* rutile TiO2 with 5 Ge for Ti in 8 formula units, one quasi-random cell, stress-free, space group Immm, the ideal rutile cell's axes a ≤ b: r2SCAN+rVV10 (remark: not checked against measurements) lattice constant a 4.475 Å, lattice constant b 4.475 Å, lattice constant c 2.909 Å, volume per formula unit 29.13 Å³, largest deviation of a cell angle from 90° 0.1 degrees
* wz-GaN:Ca,Hf with 8.33% Ca and 8.33% Hf as percentages of all cation sites, stress-free, Ga40Ca4Hf4N48 SQS supercell, one configuration: DFT-HSE06 (remark: not checked against measurements) lattice constant a 3.271 Å, lattice constant c 5.230 Å